Calculated properties

Crystal	Symmetry	System	Theory	Computed bandgap energy [eV]
orthorhombic Ba$_{2}$SrO$_{3}$	Cmcm	at p = 6 GPa	DD-RSH-CAM	5.22
tetragonal NiCu$_{2}$In	P4/mmm	-	HSE	0.00
triclinic Pd$_{2}$SiGeS$_{8}$	P$\bar{1}$	-	DSH	1.18
NiAs-type scandium monotelluride	-	uniaxial strain ∥ [11$\bar{2}$0]: +3%, transverse dimensions constant	r²SCAN	0.00
monoclinic Zn$_{2}$HgAsI$_{3}$	Pm	+2.4% biaxial strain parallel to (010), zero out-of-plane strain	OFR2	0.93
monoclinic KTlTeSe$_{4}$	Cm	-	HSE	1.32
La4SnSe3	I4/mmm	+1.6% uniaxial strain along [100]	optB88-vdW	0.00
Ba5CaSr3Mg3	Cmm2	-	SG4	0.00